Simulation summary

Q: What does DFT (r2SCAN) give for Fr2Sb2As in Fmmm (remark: doubtful)?
A: The electron effective mass m* is 0.59 m0.

Q: What does hybrid DFT (HSE06) give for chalcopyrite cadmium silicon arsenide in I-42d?
A: The elastic modulus C44 is 48.50 GPa, the Poisson's ratio (Voigt–Reuss–Hill average) is 0.280, the speed of sound (longitudinal, polycrystalline) is 4.833 km/s, the polycrystalline shear wave velocity is 2.671 km/s and the Debye temperature (elastic) is 307.5 K.

Q: What does DFT (r2SCAN) give for a substitutional vanadium impurity at the Mo site in Ta3MoAsP3 in Amm2 (with 16.7% vanadium)?
A: The lattice parameter along the a axis is 3.296 Å, the b is 6.659 Å, the length of lattice vector c is 11.53 Å, the average bond length at the dopant site (6 nearest neighbors) is 2.484 Å and the ΔV_atom/V_atom is -0.236 %.

Task: estimate the WC result for a neutral H-site vacancy (next to 1 S) in Cs2H2SSe in P1 (36-atom supercell).
Answer: total spin moment ms of the cell 1 Bohr magnetons